Simulation summary

YAuIn₂ [No. 123] by r²SCAN → interband part of Im ε(ω) at a photon energy of 0.5 eV 31, interband part of Im ε(ω) at a photon energy of 0.75 eV 36, interband part of Im ε(ω) at a photon energy of 1 eV 30, interband part of Im ε(ω) at a photon energy of 1.25 eV 29, interband part of Im ε(ω) at a photon energy of 1.5 eV 33, interband part of Im ε(ω) at a photon energy of 2 eV 24
ZrSi64 [P-43m] by r²SCAN → density of states at the Fermi level 0.11 per eV per atom
ZnGa2AlAs4 [I-42m] by r²SCAN → 400–700 nm absorption cross section per volume of a sphere in water in the small-particle limit 4.6 μm²/μm³, 700–1350 nm absorption cross section per volume of a sphere in water in the small-particle limit 17 μm²/μm³
BaPbF₆ [No. 166] by r²SCAN → m_e* 0.76 m₀